compound & space group & case & functional & remark & ²⁵Mg HFC principal component A$_{ii}$ (smallest in magnitude) [MHz] & magnesium-25 hyperfine interaction along the principal axis of second-strongest coupling [MHz] & principal value of A(²⁵Mg) with the greatest magnitude [MHz] \\
\hline
MgO & Fm-3m & N on O's site next to a vacancy of Mg, charge -2, spin 1/2, about C4v symmetry, nucleus: Mg with 5 O at 2.07 to 2.11 Å and 1 N at 2.10 Å, 2.1 Å from the atom with the most spin & HSE06 & the isotropic part lacks core polarization & -14.6 & -14.6 & -23.0 \\